crystal & symmetry & method & calculated band gap [eV] \\
\hline
VCrGa & P3m1 & r2SCAN meta-GGA & 0.00 \\
Pt₄W & I4/m & r2SCAN meta-GGA & 0.00 \\